orthorhombic holmium gallium sulfide Ho3GaS6 in Cmc21, No. 36 was studied in DFT-r2SCAN, where its density equals 5.59 g/cm³ and its energy above competing phases equals -6 meV/atom. BiScTe3 in R3m was studied in r2SCAN+rVV10, where its exfoliation energy equals 22.9 meV/Å² and its exfoliation energy without the dispersion term equals 8.2 meV/Å².